DFT results

Formula  Space group  Case  Method  Result
scheelite-type O₄SiZr  -  Br incorporated on the O sublattice (Br(O)), 1 in every 16 substituted  r2SCAN meta-GGA  substitutional energy 7.90 eV
As₂CsRh₂(100)  I4/mmm, tetragonal  film thickness 8.0 Å  r2SCAN meta-GGA  calculated energy band gap 0.00 eV
Ba₃GaPt₃  P1̄, triclinic  Sr incorporated on the Ba sublattice (Sr(Ba)) (next to 2 Ga and 6 Pt), 1 in every 12 substituted  HSE06 hybrid DFT  substitutional energy -0.06 eV
IrPdSr₄(001)  C2/c, monoclinic  film thickness 9.6 Å  r2SCAN meta-GGA  work function Φ 2.53 eV